r²SCAN gives a (111)-oriented surface of Sm2SbSi6N11 in P4bm (remark: perhaps lowered by a distortion) a specific surface energy of 1.48 J/m2. r2SCAN+rVV10 predicts that a (11-1)-oriented surface of AuSi2P3 in Cc has a specific surface energy of 0.86 J/m2. r²SCAN predicts that a (100)-oriented surface of HfPdGe in F-43m (remark: may be polar) has a specific surface energy of 1.97 J/m2. r2SCAN+rVV10 predicts that a (0001)-oriented surface of KGaAl2SnP4 in R3m (remark: may be polar) has a specific surface energy of 0.70 J/m2. r2SCAN+rVV10 gives the (0001) surface of CsAu3 in R-3m a specific surface energy of 0.43 J/m2. r2SCAN+U predicts that a (001)-oriented surface of MgVO2 in P4/mmm (remark: may be polar) has a specific surface energy of 1.22 J/m2. r²SCAN gives the (011) surface of GdAlNb2O6 in Ima2 (remark: may be polar) a specific surface energy of 1.78 J/m2. PBEsol gives a (01-12)-oriented surface of PdScO2 in R-3m a specific surface energy of 0.77 J/m2. r²SCAN gives a (130)-oriented surface of LaLuWB6 in Pbam a specific surface energy of 2.23 J/m2. r²SCAN predicts that a (0001)-oriented surface of ScInO3 in R3c has a specific surface energy of 1.55 J/m2. r²SCAN gives a (100)-oriented surface of SrGa2O4 in P21 a specific surface energy of 1.11 J/m2. r2SCAN+rVV10 predicts that the (01-1) surface of Re2PS4I2 in P-1 has a specific surface energy of 0.33 J/m2. r2SCAN+U predicts that a (0001)-oriented surface of NiSiO3 in R-3 has a specific surface energy of 1.09 J/m2. PBEsol predicts that the (104) surface of Sc5MoTcC7 in Amm2 has a specific surface energy of 1.59 J/m2. r²SCAN predicts that a (001)-oriented surface of YMg4Nb3 in P4/mmm has a specific surface energy of 0.88 J/m2. r²SCAN gives the (10-1) surface of Hf7ZrO16 in P1 a specific surface energy of 1.45 J/m2. r2SCAN+rVV10 gives a (010)-oriented surface of AgMg2InSe4 in Cm a specific surface energy of 0.51 J/m2. PBEsol gives a (02-21)-oriented surface of Pt2BeGa2 in P-3m1 a specific surface energy of 1.43 J/m2. r2SCAN+U predicts that the (310) surface of TlFeOF2 in P4/mmm has a specific surface energy of 0.36 J/m2. r2SCAN+rVV10 predicts that a (510)-oriented surface of NbW5B3 in Ima2 has a specific surface energy of 3.79 J/m2. r2SCAN+rVV10 predicts that the (10-2) surface of SrAs2 in P21/c has a specific surface energy of 0.72 J/m2. r²SCAN predicts that a (0001)-oriented surface of BaSr3In5Ga3Ge15 in R3 (remark: may be polar) has a specific surface energy of 0.76 J/m2. r2SCAN+rVV10 gives a (10-12)-oriented surface of PF3 in P63mc a specific surface energy of 0.14 J/m2. r2SCAN+rVV10 predicts that the (112) surface of Zn2SiSe4 in I-4 has a specific surface energy of 0.68 J/m2. r2SCAN+rVV10 gives the (221) surface of perovskite-type YRh3B in Pm-3m a specific surface energy of 2.66 J/m2. r2SCAN+rVV10 gives the (11-22) surface of In2Sn in P-3m1 (remark: perhaps lowered by a distortion) a specific surface energy of 0.39 J/m2. r²SCAN gives a (10-3)-oriented surface of Zn3Be2S5 in P21 a specific surface energy of 0.54 J/m2. r²SCAN predicts that a (211)-oriented surface of Th2Ge2NbN7 in P-421m (remark: may be polar) has a specific surface energy of 1.43 J/m2. r²SCAN gives a (110)-oriented surface of ordered Mg0.75Zn0.25S in P-43m a specific surface energy of 0.64 J/m2. r²SCAN predicts that a (101)-oriented surface of RbBa2Bi2O7 in I4/mmm has a specific surface energy of 0.62 J/m2. r²SCAN gives a (011)-oriented surface of Fe5CoB2 in Pmn21 a specific surface energy of 2.58 J/m2. r²SCAN predicts that the (10-10) surface of MoOs4B5 in P-6m2 has a specific surface energy of 2.98 J/m2.